| Formula | Space group | Case | Method | Theoretical bandgap energy [eV] | experiment |
|---|---|---|---|---|---|
| Cu4BN2Cl | P4/mmm | - | revTPSS | 0.0 | - |
| cadmoselite (cadmium(II) selenide) | - | at a pressure of 4 GPa | r2SCAN | 1.4 | CdSe (P63mc) at ambient pressure: band gap 1.74 eV (300 K) |
| MgSn5O6 | Pm | at 2.5 GPa | r²SCAN+D3(BJ) | 0.9 | - |
| ordered MoS1.5Se0.5 | - | sheet | HSE06 | 2.1 | - |
| K2ZrWS6 | P4/mmm | - | PBEsol | 0.0 | - |
| Zn2SeTe | R3m | +2% uniaxial strain along [0001] | r2SCAN | 1.0 | unstrained ZnSe0.5Te0.5 (alloy, F-43m): band gap 2.3 eV |
| KAu3S2 | C2/m | - | HSE06@PBE | 2.0 | - |
| fluorite-type Al2Cu | Fm-3m | at 10 GPa | r2SCAN | 0.0 | Al2Cu (Al2Cu type, I4/mcm) at ambient pressure: band gap 0 eV (a metal, no gap) |